Computed values

Task: estimate the rev-vdW-DF2 result for ordered W0.5Mo0.5Te1.25Se0.75 (space group Pm, no. 6).
Answer: volume 24.5 Å^3/atom

Task: estimate the r²SCAN result for wurtzite cadmium telluride (8 GPa).
Answer: volume change -13.27 %

Q: What does PBEsol give for ScLiK2I2Br4 (space group I4/m, no. 87) ((110) plane strained biaxially by +0.75%)?
A: The static dielectric constant ε0 is 12.7.

Task: estimate the OFR2 result for SnCaI4 (space group C2/m, no. 12).
Answer: calculated Eg^dir 2.386 eV

Q: What does HSE06 give for Be2ZnSSe2 (space group Cmc21)?
A: The calculated Eg^dir is 4.395 eV.

Q: What does PBEsol give for CsK4CuO2Se (space group P4/mmm)?
A: The volume is 28.4 Å^3/atom.

Q: What does rev-vdW-DF2 give for WZrGe2Si2 (space group P4mm, no. 99) (remark: doubtful: it includes the strain energy of another functional's geometry)?
A: The formation energy from the elements is -0.18 eV atom⁻¹.

Q: What does r²SCAN give for NaBC (space group P-6m2)?
A: The bulk modulus K is 144 GPa.

Task: estimate the LDA result for IrCsS2 (space group P-3m1, no. 164).
Answer: polycrystalline shear modulus in the Voigt-Reuss-Hill approximation 46.05 GPa, VRH Young's modulus 118.0 GPa, C11 169.8 GPa, C12 63.86 GPa and C13 49.14 GPa

Q: What does r²SCAN give for ordered Rb0.5K0.5F (space group R-3m, no. 166)?
A: The frequency of the lowest Γ-point optical mode (negative values denote imaginary frequencies) is 94.31 cm⁻¹.

Task: estimate the r²SCAN result for PdCsCl3 (space group C2/m, no. 12) (remark: without LO-TO splitting).
Answer: highest phonon wavenumber at q = 0 (without LO–TO splitting) 345 cm⁻¹

Task: estimate the SevenNet-l3i5 (machine-learned potential) result for ordered PbS0.6Se0.4 (space group R-3m, no. 166) (uniaxial strain ∥ [0001]: -4.5%, transverse dimensions constant).
Answer: frequency of the lowest Γ-point optical mode (negative values denote imaginary frequencies) 29.73 cm⁻¹